Q: What does r²SCAN on r²SCAN+rVV10 geometries give for reacted HfCl4 (split into Cl3Hf (on O and W) and Cl (on W)) on p(2×1)-O/W(110) (0.5 ML, threefold hollow) (0.88 nm⁻² coverage) (remark: other products may be lower)?
A: The work function Φ of the adsorbate/substrate system is 5.24 eV.

Q: What does r²SCAN on r²SCAN+rVV10 geometries give for intact adsorbed Hf(NEtMe)4 on p(2×1)-O/Mo(110) (0.5 ML, threefold hollow) (0.55 nm⁻² coverage) (remark: at best metastable, as a reacted form is lower)?
A: The work function Φ of the adsorbate/substrate system is 4.06 eV.